Computed values

* Ni replacing Al at the (112)[1-10] STGB in θ-CuAl2, one solute atom per 0.83 nm²: PBEsol (remark: not checked against measurements) segregation energy at the most stable site, relative to a substitutional site in bulk CuAl2 (negative = favorable segregation) -1.00 eV
* W substituting for Al at the coincidence interface of Al-terminated θ-CuAl2(001) with Ta-terminated WC-type TaN(0001), one solute atom per 1.08 nm², matched at 3:15 surface cells, rotated by 15°, TaN strained by 0.1% and -3.7%: RPBE (remark: not checked against measurements; an idealized interface, with no sites tried inside the TaN) segregation energy at the most stable site, relative to a substitutional site in bulk CuAl2 (negative = favorable segregation) -0.84 eV